initially bare Ge(100), with buckled dimers (p(2×2)), after adsorbing 6.3 HCl per nm², 1.28 nm² cell by r2SCAN+rVV10 (remark: a rebuilt layer, which a real surface needn't reach; this method missed its lab check on level shifts) => highest occupied state of the slab's upper half relative to the vacuum level -6.11 eV, lowest unoccupied eigenvalue of the upper half of the slab, aligned to the vacuum level -4.58 eV